Calculated properties

Crystal; System; Theory; max. bond angle F-W-F [degrees]
gaseous W(iPr)F5; name: pentafluoro(isopropyl)tungsten; ωB97X-D3(BJ); 162
gaseous WPhF5⁻; doublet, anion of: pentafluoro(phenyl)tungsten; ωB97X-D3(BJ); 179